{"formula": "Al₃Au₄Ca₂Zn", "sg": "P4̄m2", "xc": "r2SCAN meta-GGA", "interband ε_2 at 0.5 eV": 82, "interband ε_2 at 0.75 eV": 63, "interband ε_2 at 1 eV": 34, "interband ε_2 at 1.25 eV": 27, "interband ε_2 at 1.5 eV": 23, "interband ε_2 at 2 eV": 12}
{"formula": "CuGaHg₂Te₄", "sg": "I4̄2m", "xc": "r2SCAN+rVV10", "copper 3d occupation number per atom": 9.8, "copper 3d band centre (filled states only, valence band top at zero) [eV]": -2.24, "mercury 5d occupation number per atom": 10, "mercury 5d band centre (filled states only, valence band top at zero) [eV]": -7.32, "gallium 4s occupation number per atom": 1.2, "gallium 4s band centre (filled states only, valence band top at zero) [eV]": -7.51}
{"formula": "CsNa3U4Mo2O20", "sg": "P-1", "xc": "r2SCAN meta-GGA", "E_f [eV atom⁻¹]": -2.81}
{"formula": "HfGeTe4", "sg": "Cmc21", "xc": "r2SCAN+rVV10", "B/G ratio": 1.40, "v_l [km/s]": 2.83, "S-wave velocity V_S [km/s]": 1.71, "average speed of sound [km/s]": 1.89, "Θ_D [K]": 182, "minimum phonon thermal conductivity [W/mK]": 0.36}